First-principles data

diffusion of the pair of substitutional As and a vacancy on Si sites along the Σ5 (001) twist grain boundary in diamond-cubic Si, charge state 0 / r2SCAN (remark: not checked against measurements) / migration energy along [-130]: 2.58 eV
diffusion of the pair of substitutional B and a vacancy on Si sites along the (103)[010] symmetric tilt grain boundary in C11b MoSi2 / RPBE (remark: not checked against measurements) / migration energy along [010]: 1.18 eV / migration energy along [-301]: 2.12 eV / excess migration barrier over bulk for the easiest direction: 0.63 eV / migration barrier in the easiest direction minus the bulk's, plus the segregation energy: -1.34 eV